DFT results

crystal, space group, system, functional, remark, result
Co(CH3C(O)CHC(CH2)O)(acac)* dissociation into Co(acac)* and CH3C(O)CHC(CH2)O* on Co/Si-terminated CoSi(100), -, acac: acetylacetonate, RPBE//rev-vdW-DF2, DFT didn't follow the whole path, activation energy (Ea) relative to the adsorbed reactant state 0.82 eV
α-quartz SiO2, "P3221, No. 154", "H–O defect pair (H_i–O_i), charge +1, atom: Si with 4 O at 1.58 to 1.76 Å, 2.5 Å from the defect", PBEsol ΔSCF on r2SCAN geometries, such values missed their lab check; the frozen core may make Si's shifts 10 to 20% too large, Si 2p XPS chemical shift relative to the defect-free host 1.60 eV
the reaction TaCp(CO)3* → Ta(CO)3* + (Cp)* on Si-terminated TaSi2(10-12), -, -, rev-vdW-DF2, this method puts whole depositions too far uphill; the surface itself rearranges, reaction energy at infinite separation of the adsorbed species 0.54 eV
Ta4 cluster on Cu(111), -, unreacted adsorbed state, RPBE, the same calculation in r2SCAN+rVV10 missed its lab check, energy of the heaped or upright form less the flat-lying form 0.25 eV
Rh2Si, "Pnma, No. 62", "substitutional O (O_Rh) in the off-centre configuration, 4c rhodium site, first neighbor a silicon atom 2.39 Å away", RPBE + defect scattering theory, not checked against measurements, "average residual resistivity per at.% over crystal directions, dilute limit 44.5 μΩ cm per at.%"
"AlH(CH3) on the Al-precovered (16.4 atoms nm⁻²), Al/Sc-terminated Al3Sc(111) surface", -, in-plane cell area 1.16 nm², rev-vdW-DF2, the surface itself rearranges; an adsorbed state may be short-lived, shortest aluminum-aluminum bond from adsorbate to surface 2.54 Å; nearest-neighbour H_ads–Al_surf distance 1.71 Å; Al-C bond length of the adsorbed species 1.97 Å; C-H bond length of the adsorbed species 1.10 Å; Al-H bond length of the adsorbed species 1.81 Å
a shorted capacitor of tetragonal (P4mm) PbTiO3 (001) between Pd(001) electrodes, -, "17 cation planes thick, ending in TiO2, fcc Pd strained to fit the film, abrupt single-domain model, planes counted from the interface that the polarization points away from", r2SCAN+rVV10, not checked against measurements, average cation Bader charge in cation layer 13 2.30 e; average cation Bader charge in cation layer 14 1.43 e; average cation Bader charge in cation layer 15 2.30 e; average cation Bader charge in cation layer 16 1.43 e; average cation Bader charge in cation layer 17 2.10 e
Si(100)-(2×1):Cl with one Cl per dimer atom, -, "inhibitor layer of butanethiol (bound by BuSH + Cl* → C4H9S* + HCl), A = 1.18 nm² per cell", ωB97M-V//r2SCAN+rVV10, r2SCAN+rVV10 missed its lab check on layers' densities and losses; the full layer is unfavourable at 200 °C and 100 Pa; this layer may not form, "full-layer coverage, until sites run out or further molecules gain over 0.5 eV less than the first 6.8 molecules per nm²"
a-InGaZnO4, -, "O atom (bonded to 2 In and 1 Ga; to 3 In and 1 Ga without the defect; 2.91 Å from the defect) at interstitial H (charge -1; as a hydroxyl; nearest metals Zn at 2.4 Å, Ga at 2.6 Å, In at 2.6 Å, In at 2.9 Å and Zn at 3.2 Å)", r2SCAN meta-GGA, "not checked against measurements; a learned potential made the glass; it may ionize in a larger cell; metals trap two of the electrons, and in HSE06 such forms are almost never as stable as charge +1; includes a lasting rearrangement of the glass; without the cell's charged background, about 0.2 eV higher per unit of positive charge; with the core hole its sign may differ", initial-state ΔBE(O 1s) vs. the O mean in the defect-free film -0.74 eV; initial-state chemical shift of the O 1s XPS binding energy from the same atom's defect-free value -0.93 eV
gas-phase reaction [Mo(OMe)4]2 → 2 Mo(OMe)4, -, -, a collision-limit estimate on ωB97M-V//PBE0-D3(BJ), not checked against measurements; spin-contaminated; a ground state's spin is unsure, upper bound on log10(k∞/s⁻¹) at 200 °C -1.3; upper bound on log10(k∞/s⁻¹) at 300 °C 2.2; upper bound on log10(k∞/s⁻¹) at 400 °C 4.5
the gas-phase ion-pair formation e⁻ + LaF2 → LaF⁺ + F⁻ + e⁻, -, -, r2SCAN-D4//ωB97X-D3(BJ), not checked against measurements, "Eth (thermochemical, 0 K) 8.90 eV"
gas-phase F-loss channel [HfF3(OH)]⁺ → [HfF2(OH)]⁺ + F, -, -, ωB97M-V//ωB97X-D3(BJ), not checked against measurements, dissociation energy (T = 0 K) 2.36 eV